DFT results

We ran r²SCAN+rVV10 on ThNbSe2Br6 [C2/m, no. 12] and found that its atomic volume is 29.0 Å³ per atom.